Simulation summary

YPb3 (Pm-3m) by DFT-HSE06 (remark: doubtful) → average DOS within approximately ±0.2 eV of the Fermi level 0.467 states/eV per atom, mean carrier speed at the Fermi energy 6.992 10⁵ m/s
ScCoTiSi2 (C2/m, #12), (100)-plane biaxial strain: +3% by DFT-PBEsol → average DOS within approximately ±0.2 eV of the Fermi level 0.693 states/eV per atom, strain energy 21.56 meV atom⁻¹, mean in-plane stress σ∥ (positive = tensile) 7.671 GPa
VCoGe2 (P4/nmm, #129) by DFT-r2SCAN → average DOS within approximately ±0.2 eV of the Fermi level 0.696 states/eV per atom, Hill shear modulus 91.86 GPa, VRH-averaged elastic modulus E 230.3 GPa, C11 269.5 GPa, C12 125.5 GPa, C13 94.61 GPa
Cu2In2SnSb (R3m), on the lattice of Au2In2SnSb by DFT (LDA) (remark: doubtful) → average DOS within approximately ±0.2 eV of the Fermi level 0.378 states/eV per atom
Ca8Co (Fm-3m, #225) by DFT-PBEsol (remark: doubtful) → average DOS within approximately ±0.2 eV of the Fermi level 0.779 states/eV per atom
NiIrCu6 (P4/mmm, #123), (001)-plane biaxial strain: +2% by DFT-HSE06 → average DOS within approximately ±0.2 eV of the Fermi level 0.395 states/eV per atom
Nb2TiMo (P4/mmm, #123) by DFT-r2SCAN → average DOS within approximately ±0.2 eV of the Fermi level 1.273 states/eV per atom, mean carrier speed at the Fermi energy 3.990 10⁵ m/s
MnFe7 (I4/mmm) by OFR2 → average DOS within approximately ±0.2 eV of the Fermi level 0.708 states/eV per atom, spin polarization near the Fermi level 36.71 %, maximum site-projected spin moment 2.347 μB
MoCu3 (P63/mmc), on the lattice of MoCo3 by DFT-r2SCAN → average DOS within approximately ±0.2 eV of the Fermi level 0.705 states/eV per atom
Ni3Au4 (I4/mmm), +2.4% uniaxial strain along [100] by DFT-r2SCAN → average DOS within approximately ±0.2 eV of the Fermi level 0.753 states/eV per atom, spin polarization near the Fermi level -30.25 %, maximum site-projected spin moment 0.642 μB
NpAsS (P4/nmm, #129) by PBEsol+SOC → average DOS within approximately ±0.2 eV of the Fermi level 1.678 states/eV per atom, maximum site-projected spin moment 3.028 μB, largest orbital moment magnitude on any atom 2.597 μB
Ti6IrCo (I4/mmm, #139) by DFT-PBEsol → average DOS within approximately ±0.2 eV of the Fermi level 1.213 states/eV per atom, spin polarization near the Fermi level -1.28 %, maximum site-projected spin moment 0.684 μB